Calculated properties

compound & case & method & remark & ¹⁷O quadrupole coupling constant (C_Q) [MHz] \\
\hline
amorphous InGaZnO4 of low density (5.53 g/cm³) & O atom (bonded to 1 In, 1 Ga and 1 Zn; 3.22 Å from the defect) at interstitial H (charge -1; as H on metal; nearest metals Zn at 1.6 Å, Zn at 1.7 Å, Zn at 2.5 Å, Zn at 2.9 Å and Zn at 3.1 Å) & LAK on r2SCAN geometries & such values missed their lab check; a learned potential made the glass; usually not the lowest form at this charge; includes a lasting rearrangement of the glass & 4.70 \\